formula & symmetry & case & theory & remark & result & experimental value \\
\hline
AlLaPtAu & R3m & - & HSE06 & - & density of states within about 0.2 eV of the Fermi level 0.490 states/eV per atom; mean Fermi velocity 6.661 10⁵ m/s & - \\
tetragonal CaMo$_{2}$O$_{4}$ & I4$_{1}$/amd & +1.2% strain applied along the [100] axis & SOGGA11 & - & largest spin moment on one atom 1.226 μB; energy relative to the unstrained cell 1.272 meV/atom; uniaxial stress, positive in tension 3.554 GPa & - \\
orthorhombic Y$_{2}$Ag$_{2}$Ga & Cmmm & fixed Y$_{2}$Cu$_{2}$Ga cell & MACE-MPA-0 (machine-learned potential) & without LO-TO splitting & top optical phonon 226 cm⁻¹ & - \\
tetragonal Cu$_{2}$TlBSe$_{4}$ & I$\bar{4}$ & - & PBEsol & - & bulk modulus 72 GPa & - \\
tetragonal Nb$_{2}$Pt & I4/mcm & (001) biaxial strain, ε = -1.6% & PBEsol & - & density of states within about 0.2 eV of the Fermi level 0.972 states/eV per atom; energy relative to the unstrained cell 12.71 meV/atom; mean in-plane stress, positive in tension -7.386 GPa & - \\
rhombohedral MgCd$_{2}$Hg$_{2}$S$_{5}$ & R3m & - & r2SCAN & - & volume 25.1 Å³ per atom & - \\
Mg3SnTe4 & I-42m & - & PBEsol & - & volume 36.0 Å³ per atom & - \\
rhombohedral ScBiS$_{3}$ & R3c & - & r2SCAN+D3(BJ)-ATM & - & mean electronic relative permittivity 9.256; long-wavelength refractive index (mean over directions) 3.042 & - \\
tetragonal Pb$_{4}$CGe$_{3}$ & P$\bar{4}$m2 & - & r2SCAN & without LO-TO splitting & top optical phonon 382 cm⁻¹ & - \\
bismuthinite (Bi$_{2}$S$_{3}$) & - & +2.4% [010]/[100] shear strain & DD-RSH-CAM & - & calculated smallest direct gap 2.159 eV & Bi2S3 (Pnma): smallest direct gap 1.7 eV (electrodeposited film) \\
tetragonal Sr$_{4}$Sb$_{2}$O & I4mm & - & HSE06 & - & calculated band gap 1.55 eV & - \\
hexagonal PtZn$_{3}$ & P$\bar{6}$m2 & - & PBEsol & - & lowest optical phonon at the zone centre (negative if imaginary) 66.86 cm⁻¹; resistivity from phonons at 300 K (in the basal plane) 10.29 μΩ cm; resistivity from phonons at 300 K (along c) 7.570 μΩ cm; electron-phonon coupling constant λ 0.375; electrons' mean free path at 300 K 11.05 nm & - \\
YTaAs & I4/mmm & +2.25% biaxial strain in the (001) plane & PBEsol & - & volume 20.5 Å³ per atom & - \\
cubic ErMnFe$_{4}$ & F$\bar{4}$3m & - & PET-OMat-S (machine-learned potential) & - & shear modulus (Hill average) 56.69 GPa; Young's modulus (Hill average) 139.2 GPa; elastic constant C11 153.2 GPa; elastic constant C12 50.94 GPa; elastic constant C44 60.75 GPa; Poisson's ratio (Hill average) 0.227 & - \\
MoTaAlC & P-6m2 & - & MACE-MPA-0 (machine-learned potential) & - & volume 13.8 Å³ per atom & - \\
hexagonal VSe & P6$_{3}$/mmc & +1% strain applied along the [0001] axis & HSE06 & not the ground state & largest spin moment on one atom 2.740 μB; energy relative to the unstrained cell 0.739 meV/atom; uniaxial stress, positive in tension 1.217 GPa & - \\